First-principles data

Calculations on the (0001) surface plane of Zr$_{12}$Au$_{4}$C$_{9}$Bi$_{6}$ (P$\bar{3}$1m) with DFT-r2SCAN yield a surface energy of 0.15 J/m².

Calculations on H in an interstitial position ($\mathrm{H_{i}}$) in ordered Ba$_{0.75}$Sr$_{2.25}$BiI$_{1.5}$Br$_{1.5}$ (P4/mmm) with the study of a defect (r2SCAN, against HSE06's band edges) yield a defect's formation energy in mid-gap, under the growth that favours it of 1.07 eV.

With r2SCAN+rVV10, we obtain for Y$_{4}$Sb$_{3}$Te (Pmmm) a net moment of 0.00 μB per atom.

With DFT-r2SCAN, we obtain for V$_{4}$Au$_{2}$C$_{2}$N (P$\bar{3}$m1) (remark: the magnetic order is undecided) a net moment of 0.00 μB per atom.

Calculations on the (11$\bar{2}$1) surface plane of CuBe$_{3}$AlO$_{5}$ (P6$_{3}$mc) with DFT-PBEsol (remark: may be polar) yield a surface energy of 1.69 J/m².

Calculations on Cs$_{6}$BSb$_{3}$ (P2$_{1}$/m) with r2SCAN+rVV10 yield a volume of 40.3 Å³ per atom.

With DFT-HSE06, we obtain for Ca6HfO8 (Cmmm) a net moment of 0.00 μB per atom.

With DFT-HSE06, we obtain for LiSi$_{2}$N$_{3}$ (Cmc2$_{1}$) an energy of formation of -1.23 eV per atom.

Calculations on TlBaSnTaO6 (F-43m) with DFT-HSE06 yield a computed least direct gap of 3.28 eV, a computed band gap with spin-orbit coupling of 3.25 eV, a density of 9.00 g/cm³ and an energy above competing phases of 54 meV/atom.

With an optimally tuned hybrid with spin-orbit coupling, we obtain for ordered MgHf$_{0.25}$Ti$_{0.75}$N$_{2}$ (P2/m) a computed band gap of 1.32 eV.

Calculations on Bi2GeTeO8 (P-1) with DFT-r2SCAN yield a static permittivity of 22.7.

Calculations on barium tantalum oxynitride (Cmcm) with r2SCAN+rVV10 yield a volume of 14.8 Å³ per atom.

Calculations on HgCd3In8Se16 (P-42m) with r2SCAN+rVV10 yield a bulk modulus of 37 GPa.

With DFT-r2SCAN, we obtain for the (011) surface of Y7AlTcSi7O28 (P1) a surface energy of 1.24 J/m².

With DFT-r2SCAN, we obtain for the (112) surface plane of ZrPtGa$_{2}$ (Cmcm) a work function of 4.24 eV.

With DFT-r2SCAN, we obtain for Sr2TiGeO6 (P4/mmm) a density of 5.67 g/cm³, an energy above competing phases of 38 meV/atom and a cohesive energy of 5.87 eV/atom.

Calculations on ScNbFeAl$_{3}$ (R$\bar{3}$m) with DFT-r2SCAN yield a lead of parallel spins over the best other order of 71 meV per magnetic atom.

With r2SCAN+rVV10, we obtain for IrN$_{3}$F$_{3}$ (P2$_{1}$2$_{1}$2$_{1}$) a volume of 14.3 Å³ per atom.

Calculations on MoBS$_{3}$ (P$\bar{3}$m1) with r2SCAN+rVV10 yield a net moment of 0.00 μB per atom.

Calculations on a neutral In monovacancy ($\mathrm{V_{In}}$) in Zr$_{4}$Pt$_{4}$In$_{3}$Te (P$\bar{4}$3m) (In-rich limit) with DFT-r2SCAN yield a defect formation energy of 2.80 eV.

Calculations on KIn$_{3}$Ta$_{3}$WO$_{12}$ (R$\bar{3}$m) with DFT-r2SCAN yield a density of 7.35 g/cm³, an energy above competing phases of 75 meV/atom, a cohesive energy of 6.10 eV/atom and a states at Fermi level of 0.15 per eV per atom.

With r2SCAN+rVV10, we obtain for In4Al4SbAs7 (P2221) a density of 4.85 g/cm³, an energy above competing phases of 25 meV/atom and a cohesive energy of 3.55 eV/atom.

With r2SCAN+rVV10, we obtain for MnCr2O5 (Cmcm) a largest atomic moment of 2.28 μB, a magnetisation of 0.00 T and a lead of parallel spins over the best other order of -28 meV per magnetic atom.

With HSE06+D3, we obtain for aluminum oxyiodide (Pca2$_{1}$) a volume of 21.9 Å³ per atom.

With r2SCAN+U+rVV10, we obtain for the (211) surface of Cu2HgO4 (I41/a) a surface energy of 1.29 J/m².

Calculations on ScHf4N4 (C2/m) with DFT-r2SCAN yield a bulk modulus of 226 GPa.

With r2SCANh, we obtain for MgHf(BO3)2 (R-3) a computed least direct gap of 6.65 eV, a density of 5.46 g/cm³ and an energy above competing phases of 6 meV/atom.

With DFT-HSE06, we obtain for SrLaSbS$_{4}$ (Pnma) a computed least direct gap of 2.15 eV and a computed band gap with spin-orbit coupling of 1.99 eV.

Calculations on the (100) surface plane of ScGa$_{3}$O$_{6}$ (P2$_{1}$/m) with DFT-r2SCAN yield a surface energy of 0.68 J/m².

Calculations on Ti15S28 (R32) with r2SCAN+rVV10 yield a net moment of 0.00 μB per atom.

Calculations on the (10$\bar{1}$0) surface plane of La$_{3}$AlN (P6$_{3}$/mmc) with DFT-r2SCAN yield a surface energy of 0.93 J/m².

Calculations on MgPtTe$_{4}$ (P2/m) with r2SCAN+rVV10 yield an energy of formation of -0.44 eV per atom.